Simulation summary

At the HSE06 on r2SCAN geometries level, a Zn atom (bonded to 4 O; 2.19 Å from the defect) at an O vacancy holding one H (charge +1; as H on metal; the missing O was bonded to 4 Zn; nearest metals Zn at 1.9 Å, Zn at 1.9 Å, Zn at 1.9 Å, Zn at 2.2 Å and Ga at 3.4 Å) in a-InGaZnO (In:Ga:Zn = 5:1:6) (remark: such values missed their lab check; a learned potential made the glass) shows an electric quadrupole interaction constant C_Q(⁶⁷Zn) of 34.5 MHz.